Compound; Symmetry; Case; Theory; Remark; Substitution energy [eV]
LiC2HO2; No. 2; nitrogen substitutional on oxygen (site 2 of 2), 1-in-16 replacement; DFT-HSE06; doubtful: the cell isn't fully relaxed; 4.40
Sc2Ni; Fd-3m; Fe substituting for Ni, 1 in 8; DFT-r2SCAN; -; 1.47
In7NP6; Cm; S substituting for P (site 3 of 3), 1 in 12; PET-OMat-S (machine-learned potential); -; -0.64
RbSO4F; P-1; P substituting for O (site 4 of 4), 1 in 16; DFT-PBEsol; -; -0.14
CoNi2Sb; No. 123; lead substitutional on antimony, 1-in-8 replacement; DFT-PBEsol; -; 1.38
Al3N2P; No. 8; silicon substitutional on aluminum (site 5 of 6), 1-in-36 replacement; DFT-HSE06; doubtful: the cell isn't fully relaxed; 1.35
Ca2RhPdSn4; No. 38; copper substitutional on rhodium, 1-in-4 replacement; DFT-r2SCAN; -; 1.30
RuIr3; No. 194; cobalt substitutional on ruthenium, 1-in-6 replacement; DFT-r2SCAN; -; 0.02
Ga2AlSb3; No. 25; tin substitutional on gallium (site 2 of 3), 1-in-8 replacement; N12; doubtful; 0.72
CsLiHgTe2; No. 119; gold substitutional on mercury, 1-in-5 replacement; r2SCAN+D3(BJ); doubtful: it includes the strain energy of another functional's geometry; 0.94
Sr2Pt3AgGe4; No. 21; aluminum substitutional on germanium (site 3 of 3), 1-in-12 replacement; DFT-r2SCAN; -; -0.24
fluorite-type PtAl2; -; iridium substitutional on platinum, 1-in-8 replacement; DFT (LDA); doubtful: it includes the strain energy of another functional's geometry; 0.62